Computed values

r2SCAN+rVV10 gives FeH(OH)F2·H2O in Cm a magnetic moment of 0.00 μB/atom.
r2SCAN+U gives Cs4Mn2F11 in I4mm a theoretical band gap of 1.46 eV.
r2SCAN+U gives W2VNaO8 in P1 an enthalpy of formation of -2.21 eV atom⁻¹.
r2SCAN+rVV10 gives NaV2F6 in P-31m a density of 3.52 g/cc and a cohesive energy of 5.01 eV atom⁻¹.
DFT-PBE gives AlLu2O4Br in Cmcm a theoretical E_g^dir of 4.56 eV.
PET-MAD corrected by r2SCAN gives tantalum(V) oxide in I41/amd (temperature: 1200) an average linear CTE (300–1200 K, MD with a DFT-corrected MLIP) of 1.9 ×10⁻⁶ K⁻¹, an α_max − α_min among the a, b and c axes (300 K to 1200 K, MD, DFT-corrected potential) of 6.5 ×10⁻⁶ K⁻¹ and an abs(mean α_L) over 300–1200 K of 1.9 ×10⁻⁶ K⁻¹.
DFT-r2SCAN predicts that Fe3Co3O8 in Cm has a density of 5.53 g/cc, an energy above the convex hull of competing phases of 32 meV atom⁻¹ and a cohesive energy of 5.11 eV atom⁻¹.
r2SCAN+rVV10 predicts that RuMg2H4 in Cmcm has an enthalpy of formation of -0.39 eV atom⁻¹.
r2SCAN+U predicts that CuFe2O3 in R3m has a density of 5.51 g/cc and an energy above the convex hull of competing phases of 150 meV atom⁻¹.
DFT-r2SCAN gives Mn2GdSr3O8 in Amm2 (remark: the magnetic order is undecided) a maximum on-site magnetic moment of 6.87 Bohr magnetons, a magnetisation μ_0M of 0.00 T, a modulus of the electron spin polarization P(E_F) of 100 % and an energetic preference for ferromagnetism over the lowest-lying alternative ordering of 0.0 meV per magnetic atom.
DFT-PBE predicts that Ti4Mg4B6O5 in R-3m has a magnetic moment of 0.00 μB/atom.
r2SCAN+U predicts that VCrNiO6 in Cm has a mean atomic volume of 12.4 A^3/atom.
DD-r2SCANH gives MgF2·5H2O in P-1 a theoretical band gap of 10.92 eV.
r2SCAN+rVV10 gives Ti5Rb2O8N2 in Cm a density of 4.34 g/cc, an energy above the convex hull of competing phases of 28 meV atom⁻¹ and a cohesive energy of 6.26 eV atom⁻¹.
DFT-r2SCAN gives ZnBaS2 in P3121 a theoretical E_g^dir of 3.27 eV.
r2SCAN+rVV10 predicts that RbMn4SbTe3 in Cmcm has a maximum on-site magnetic moment of 4.17 Bohr magnetons, a magnetisation μ_0M of 0.00 T and an energetic preference for ferromagnetism over the lowest-lying alternative ordering of -353 meV per magnetic atom.
DFT-r2SCAN gives PbF2 in Fm-3m a magnetic moment of 0.00 μB/atom.
DFT-PBE gives rubidium hexafluorotungstate(V) in R-3m a theoretical E_g^dir of 0.17 eV.
DFT-r2SCAN gives Fe3Mn6Se10 in C222 a density of 4.57 g/cc, an energy above the convex hull of competing phases of 45 meV atom⁻¹ and a DOS at the Fermi level of 0.30 per eV per atom.
r2SCAN+rVV10 predicts that KHf3Te6 in P-31m has a mean atomic volume of 35.9 A^3/atom.
r2SCAN+rVV10 gives TiZr2I6 in R-3m a mean atomic volume of 31.3 A^3/atom.
DFT-r2SCAN predicts that K2BeTiO4 in C2221 has an enthalpy of formation of -2.69 eV atom⁻¹.
DFT-r2SCAN gives Tl2Pt in I4/mcm a shear modulus of 22 GPa and a Young's modulus E of 61 GPa.
DFT-r2SCAN predicts that Co3Fe5 in Im-3m has a magnetic moment of 2.38 μB/atom.